formula, case, theory, remark, "reaction entropy ΔSr (298 K, 1 bar) [J/(mol K)]", zero-point energy correction to the reaction enthalpy [kJ/mol]
gas-phase ligand exchange Pt(MeCp)(CH3)3 + Zn(C2H5)2 → Pt(C2H5)(MeCp)(CH3)2 + Zn(C2H5)(CH3), -, ωB97X-D3(BJ), -, -12.0, 0.1
gas-phase reaction Hf(MeCp)2(CH3)2 + SiH3OH → Hf(OSiH3)(MeCp)2(CH3) + CH4, "second reactant: a molecular model of a lone silanol, in its smallest model; surface modeled: silica", ωB97X-D3(BJ), -, -27.6, 2.5
gas-phase oxidative addition of CH3OH to Ru(tmm)(CO)2 to give RuH(CH3O)(tmm)(CO)2, tmm: trimethylenemethane, ωB97X-D3(BJ), "a species has a lower, rearranged form", -173.0, -3.1
protonolysis reaction BCl3(g) + (CH3)2NNH2(g) → BCl2NHN(CH3)2(g) + HCl(g), -, ωB97X-D3(BJ), -, -20.9, -9.3